First-principles data

r2SCAN+SOC run on Ru2PSb in Pmn21, (010) surface, 19.4 Å film (remark: doubtful: it includes the strain energy of another functional's geometry) finished: surface energy = 1.49 J m-2
HSE06@PBE run on rutile GeO2 in P42/mnm, (001) surface, 7.3 Å film finished: calculated band gap = 1.99 eV [observed: bulk GeO2 (rutile, P42/mnm): band gap 4.68 eV]
GGA-PBEsol run on ZnSn3Te4 in Pm-3m finished: bulk modulus B0 = 50 GPa
r²SCAN run on AlGaSb2(010) surface in #8, film thickness 11.2 Å (remark: doubtful: it includes the strain energy of another functional's geometry) finished: surface energy = 0.37 J m-2
HSEsol run on SiGe in Pmma, (001) surface, 22.2 Å film, hydrogen-capped finished: CBM depth below vacuum = 3.63 eV
r²SCAN run on PSbSr in #129 finished: calculated band gap = 0.00 eV
GGA-PBE run on TaW in #65 finished: formation energy = -0.06 eV/atom
r²SCAN run on As3BiGaIn3 in #38 finished: unit cell dimension a = 4.352 angstrom, b-axis length = 8.742 angstrom, unit-cell parameter c = 12.36 angstrom
AM05 run on S4Se2TeZn7 in #160, Ga substitutional on Zn (Ga_Zn) (site 5 of 7), 1 out of 21 (remark: doubtful: it includes the strain energy of another functional's geometry) finished: substitution energy = 1.24 eV
GGA-PBEsol run on Ge5Mo4Si3 in #6 finished: DOS within ~0.4 eV of EF = 0.129 states/eV per atom
r²SCAN run on Al2GaInSb4 in #111 finished: average electron effective mass = 0.13 mₑ
r²SCAN run on Al4P3Sb(11-20) surface in #160, film thickness 4.0 Å finished: CBM depth below vacuum = 3.69 eV
PET-OMat-S+D3(BJ) (machine-learned potential) run on Bi2Sb2SeTe5 in Pm, sheet, 2 layers finished: cleavage energy Ecl = 0.37 J m-2
GGA-PBE run on alpha-molybdenum monoboride(110) surface, film thickness 6.6 Å finished: surface energy = 2.62 J m-2
r²SCAN run on AlAsGaN in #17 finished: ΘD (elastic) = 467.3 K
GGA-PBE run on hcp elemental cadmium finished: DOS within ~0.4 eV of EF = 0.269 states/eV per atom